{"formula": "tetragonal Pt2CuAl2", "sg": "P4/mbm", "case": "substitutional Au impurity at the Pt site, sublattice concentration 1/12", "xc": "HSE06", "average DOS within approximately ±0.4 eV of the Fermi level [states/eV per atom]": 0.193}
{"formula": "alpha-Cr", "case": "substitutional Co, sublattice concentration 1/32", "xc": "PBEsol", "average DOS within approximately ±0.4 eV of the Fermi level [states/eV per atom]": 0.776, "spin polarisation near the Fermi level [%]": 5.97, "total magnetic moment per cell [μB]": 2.153, "largest atomic spin magnetic moment [μB]": 1.003}
{"formula": "1T-NbTe2", "sg": "P-3m1", "case": "Sn substituting for Te, 25% Sn", "xc": "HSE06+D3(BJ)", "average DOS within approximately ±0.4 eV of the Fermi level [states/eV per atom]": 0.467}
{"formula": "tetragonal Sr3Ir4Sn4", "sg": "I-42m", "case": "neutral Sn vacancy defect, supercell of 33 atoms", "xc": "PBEsol", "average DOS within approximately ±0.4 eV of the Fermi level [states/eV per atom]": 0.544}
{"formula": "tetragonal PtAlO4", "sg": "I41md", "xc": "MS-PBEl", "remark": "doubtful: the average over energy may be far from the value at the Fermi level itself, and can even change the other way", "average DOS within approximately ±0.4 eV of the Fermi level [states/eV per atom]": 0.443}
{"formula": "Fe2W Laves phase", "case": "substitutional Hf impurity at the W site, dopant: Hf, 25%", "xc": "r2SCAN", "average DOS within approximately ±0.4 eV of the Fermi level [states/eV per atom]": 0.923, "spin polarisation near the Fermi level [%]": 1.42, "total magnetic moment per cell [μB]": 17.12, "largest atomic spin magnetic moment [μB]": 2.408}
{"formula": "tetragonal Rh2CoAl4", "sg": "P4/mmm", "case": "substitutional Ni impurity at the Rh site (site 1 of 2), sublattice concentration 1/8", "xc": "HISS", "average DOS within approximately ±0.4 eV of the Fermi level [states/eV per atom]": 0.267, "spin polarisation near the Fermi level [%]": 21.91, "total magnetic moment per cell [μB]": 3.52, "largest atomic spin magnetic moment [μB]": 1.484}
{"formula": "orthorhombic Au6Ag5Cu", "sg": "Immm", "case": "neutral interstitial Au, supercell of 36 atoms", "xc": "PBEsol", "average DOS within approximately ±0.4 eV of the Fermi level [states/eV per atom]": 0.273}